Crystal & Space group & Case & Method & Remark & Result \\
\hline
WFe2Ni & P4/mmm & - & r2SCAN-L & - & E$_{form}$ 0.08 eV atom⁻¹ \\
Cd$_2$Hg$_2$S$_3$Se & Pm & - & PBEsol & - & lowest ω$_{opt}$(Γ) (< 0 if imaginary) 24.08 1/cm \\
AlLaSe$_3$ & R$\bar{3}$c & - & MACE-MPA-0+D3(BJ) (machine-learned potential) & doubtful: the cell is unstable against strain in DFT & c$_{44}$ 19.57 GPa; ν$_{VRH}$ 0.383; longitudinal sound speed in the polycrystalline material 4.131 km s⁻¹; transverse elastic wave velocity in the polycrystal 1.796 km s⁻¹; θ$_D$^el 211.8 K \\
CdCs$_2$Pb & Cmcm & - & CAM-B3LYP & - & theoretical E$_g$ 2.81 eV \\
CoCuNb$_2$ & I4/mmm & +3% axial strain in the [110] direction & r2SCAN+rVV10 & - & V/N 14.4 Å^3/atom \\
MnNbPd$_6$ & P4/mmm & - & PBEsol+DMFT & - & theoretical E$_g$ 0.00 eV \\
sigma-Ta2Al & P42/mnm & +0.5% uniaxial strain along [100] & EAM (force field) & - & V/N 18.2 Å^3/atom \\
lead orthogermanate & Pnma & - & PBEsol & doubtful & effective mass of electrons 0.49 m0 \\
Cd$_3$Hg$_2$Se$_5$ & R3m & - & r2SCAN & doubtful: the gap is so narrow that the bands may be crossed or inverted & theoretical direct band gap 0.100 eV \\
Al$_6$CoLa & P4/mmm & - & HSE06 & - & c$_{33}$ 166.0 GPa; c$_{44}$ 54.02 GPa; ν$_{VRH}$ 0.248; longitudinal sound speed in the polycrystalline material 6.385 km s⁻¹; transverse elastic wave velocity in the polycrystal 3.695 km s⁻¹; θ$_D$^el 462.2 K \\
Ba2Pd6GaAs & R-3m & - & PBEsol & - & c$_{33}$ 114.7 GPa; c$_{44}$ 16.63 GPa; ν$_{VRH}$ 0.385; longitudinal sound speed in the polycrystalline material 3.858 km s⁻¹; transverse elastic wave velocity in the polycrystal 1.667 km s⁻¹; θ$_D$^el 202.2 K \\
AsBiGa$_2$ & I$\bar{4}$2d & at 3 GPa & SOGGA11-X & doubtful: the k-mesh, or the interpolation on it, may be too coarse & V/N 25.8 Å^3/atom \\